r2SCAN meta-GGA predicts that Cu-for-Si substitution at the (211) twin boundary in C11b MoSi2 (areal solute density 1/0.85 nm⁻²) (remark: not checked against measurements) has a fracture-surface segregation energy, lowest over the sites of both surfaces, relative to substitutional solute in bulk MoSi2 (negative = attractive) of -0.41 eV.